Calculated properties

Within HISS, ReB2 [P63/mmc] (remark: without LO-TO splitting) is found to have a highest Γ-point phonon frequency of 847 1/cm.

Within r2SCAN+D3(BJ), Sn3S2Se4 [P3m1] (remark: without LO-TO splitting) is found to have a highest Γ-point phonon frequency of 325 1/cm.